Simulation summary

Ta3TiGe2Si6 [C2] | PBE | energy of mixing from Ti2GeSi3 and Ta2GeSi3 in the C2 structure: -6.288 meV/atom
TaTiGeSi3 [No. 5] | r²SCAN | energy of mixing from Ti2GeSi3 and Ta2GeSi3 in the C2 structure: -15.08 meV/atom